Task: estimate the DFT-r2SCAN result for Be$_2$Ga$_2$LuSc (space group P3m1, No. 156).
Answer: compression modulus 94 GPa

Task: estimate the r²SCAN+rVV10 result for Rb2ReBr6 (space group Fm-3m).
Answer: compression modulus 18 GPa